Computed values

bare monoclinic ZrO2(-111), surface Zr atom (bonded to 6 O, and to F of the adsorbate; 1.3 Å below the adsorbate-free surface's top heavy atom; one of 2 alike) beside reacted SiF4 (split into F3Si (on O and Zr) and F (on Zr)), coverage 0.75 per nm²
functional: HSE06 ΔSCF on r²SCAN+rVV10 geometries
remark: its lab check passed, but had no case like this; other products may be lower; less sure for a transition metal in a compound
core-level Zr 3d5/2 binding-energy shift (relative to the substrate's own line): 0.14 eV